First-principles data

SiH₂Cl₂ adsorbed on a bare amorphous Al₂O₃ slab, coverage 0.90 per nm², reacted: split into SiH2Cl (on O) and Cl (on Al), 1 Si-Cl bond opened by ωB97M-V//r2SCAN+rVV10 (remark: not checked against measurements; one small patch, and a learned potential made the glass; other products may be lower) => energy of reactive adsorption from the gas phase, negative for exothermic adsorption -2.57 eV
SiMe3Cl adsorbed on fluorinated bixbyite In2O3(111), with 10.1 F per nm², coverage 0.56 per nm², reacted: split into SiC3H9 (on F) and Cl (on In), 1 Si-Cl bond opened by RPBE-D3//r2SCAN+rVV10 (remark: not checked against measurements; one of several forms of this termination; other products may be lower) => energy of reactive adsorption from the gas phase, negative for exothermic adsorption -1.44 eV
SiH3(NiPr2) adsorbed on bare Cu2O(111), coverage 0.81 per nm², reacted: split into SiC6H16N (on Cu and O) and H (on Cu), 1 Si-H bond opened by HSE06-D3//r2SCAN+rVV10 (remark: not checked against measurements; other products may be lower) => energy of reactive adsorption from the gas phase, negative for exothermic adsorption -2.92 eV
HBr on pristine rutile-type GeO₂(110), coverage 0.93 per nm², reacted: split into Br (on Ge) and H (on O), 1 Br-H bond opened by rev-vdW-DF2//r2SCAN+rVV10 (remark: not checked against measurements; depends on the slab's thickness) => energy of reactive adsorption from the gas phase, negative for exothermic adsorption -1.67 eV
SiH₂I₂ on pristine rutile-type TiO₂(110), coverage 0.87 per nm², reacted: split into SiH2I (on O and Ti) and I (on Ti), 1 I-Si bond opened by r2SCAN+rVV10 (remark: not checked against measurements; depends on the slab's thickness; other products may be lower) => energy of reactive adsorption from the gas phase, negative for exothermic adsorption -2.28 eV
H2 adsorbed on bare rutile SnO2(110), coverage 0.78 per nm², reacted: split into H (on O) and H (on Sn), 1 H-H bond opened by ωB97M-V//r2SCAN+rVV10 (remark: depends on the slab's thickness; other products may be lower) => energy of reactive adsorption from the gas phase, negative for exothermic adsorption -1.50 eV
InMe3 adsorbed on β-Si3N4(0001) with 6.0 Cl and 6.0 NH per nm², coverage 0.67 per nm², reacted: split into InC2H6Cl (with Cl from the surface, unbound) and CH3 (on Si), 1 In-C bond opened by rev-vdW-DF2//r2SCAN+rVV10 (remark: not checked against measurements; other products may be lower) => energy of reactive adsorption from the gas phase, negative for exothermic adsorption -1.23 eV
MoO₂Cl₂ on the bare nickel (100) surface, coverage 1.04 per nm², reacted: split into MoO2Cl (on Ni) and Cl (on Ni), 1 Mo-Cl bond opened by vdW-DF2 (remark: the same calculation in r2SCAN+rVV10 missed its lab check; other products may be lower) => energy of reactive adsorption from the gas phase, negative for exothermic adsorption -2.26 eV
HCOOH adsorbed on bare monoclinic HfO2(001), coverage 0.95 per nm², reacted: split into CHO2 (on Hf) and H (on O), 1 O-H bond opened by rev-vdW-DF2//r2SCAN+rVV10 (remark: the surface is metastable, as it has a lower form; other products may be lower) => energy of reactive adsorption from the gas phase, negative for exothermic adsorption -2.95 eV
HBr on the bare niobium (110) surface, coverage 0.81 per nm², reacted: split into Br (on Nb) and H (on Nb), 1 Br-H bond opened by r2SCAN+rVV10 (remark: this method missed its lab check; other products may be lower) => energy of reactive adsorption from the gas phase, negative for exothermic adsorption -4.07 eV
SiMe3(NMe2) adsorbed on bare diamond(100), with symmetric dimers (2×1), coverage 0.99 per nm², reacted: split into SiC4H12N (on C) and CH3 (on C), 1 Si-C bond opened by RPBE-D3//r2SCAN+rVV10 (remark: the same calculation in r2SCAN+rVV10 missed its lab check; other products may be lower) => energy of reactive adsorption from the gas phase, negative for exothermic adsorption -3.18 eV
InMe3 adsorbed on GaAs(100)-(2×2), ending in As dimers with one H each, coverage 0.78 per nm², reacted: split into InC2H6 (on As) and CH3 (on As), 1 In-C bond opened by r2SCAN+rVV10 (remark: not checked against measurements; other products may be lower) => energy of reactive adsorption from the gas phase, negative for exothermic adsorption -1.84 eV
SiH(NMe2)3 adsorbed on bare Ta(110), coverage 0.81 per nm², reacted: split into SiC6H18N3 (on Ta) and H (on Ta), 1 Si-H bond opened by rev-vdW-DF2 (remark: the same calculation in r2SCAN+rVV10 missed its lab check; other products may be lower) => energy of reactive adsorption from the gas phase, negative for exothermic adsorption -3.24 eV
SiMe3Cl adsorbed on bare Si(111), with adatoms and rest atoms (2×2), coverage 0.65 per nm², reacted: split into SiC3H9 (on Si) and Cl (on Si), 1 Si-Cl bond opened by ωB97M-V//r2SCAN+rVV10 (remark: the same calculation in r2SCAN+rVV10 missed its lab check; other products may be lower) => energy of reactive adsorption from the gas phase, negative for exothermic adsorption -2.27 eV
CF₂ adsorbed on AlN(0001) with OH on 3/4 of the top Al atoms and H₂O on the remaining 1/4, coverage 1.00 per nm², reacted: CHF2 (with H from the surface, on O) by ωB97M-V//r2SCAN+rVV10 (remark: not checked against measurements; the slab has an unscreened polarization field; the surface is metastable, as it has a lower form; other products may be lower) => energy of reactive adsorption from the gas phase, negative for exothermic adsorption -2.92 eV
O₃ adsorbed on zinc-blende ZnS(110) bearing a 1:1 H₂S:top-Zn layer in which one third of the H₂S is dissociated into SH and H, coverage 0.82 per nm², reacted: split into O2H (with H from the surface, on S) and SOH (with SH from the surface, on Zn), 1 O-O bond opened by r2SCAN+rVV10 (remark: not checked against measurements; other products may be lower) => energy of reactive adsorption from the gas phase, negative for exothermic adsorption -3.62 eV
InMe3 adsorbed on GaN(10-10), with one F on each top Ga and one H on each top N, coverage 1.01 per nm², reacted: split into InC2H6F (with F from the surface, on F) and CH3 (on Ga), 1 In-C bond opened by r2SCAN+rVV10 (remark: not checked against measurements; other products may be lower) => energy of reactive adsorption from the gas phase, negative for exothermic adsorption -1.96 eV
H₂O₂ adsorbed on fluorinated bixbyite Y₂O₃(111) with 3.1 bridging F per nm², coverage 0.52 per nm², reacted: split into O2H (on Y) and H (on O), 1 O-H bond opened by rev-vdW-DF2//r2SCAN+rVV10 (remark: not checked against measurements; other products may be lower) => energy of reactive adsorption from the gas phase, negative for exothermic adsorption -2.08 eV
CO on OCH₃-functionalized α-cristobalite SiO₂(101) (4.9 OCH₃ per nm²), coverage 0.61 per nm², reacted: C2H3O (with CH3 from the surface, on O) by rev-vdW-DF2//r2SCAN+rVV10 (remark: not checked against measurements; other products may be lower) => energy of reactive adsorption from the gas phase, negative for exothermic adsorption -1.45 eV
acetic acid adsorbed on Pt(111), with a quarter layer of O in fcc hollows (2×2), coverage 0.94 per nm², reacted: split into C2H3O (on O and Pt) and OH (on Pt), 1 C-O bond opened by vdW-DF2 (remark: not checked against measurements; other products may be lower) => energy of reactive adsorption from the gas phase, negative for exothermic adsorption -0.42 eV
HBr on clean 4H-SiC(11-20), coverage 0.93 per nm², reacted: split into Br (on Si) and H (on C), 1 Br-H bond opened by rev-vdW-DF2//r2SCAN+rVV10 (remark: the same calculation in r2SCAN+rVV10 missed its lab check; other products may be lower) => energy of reactive adsorption from the gas phase, negative for exothermic adsorption -3.14 eV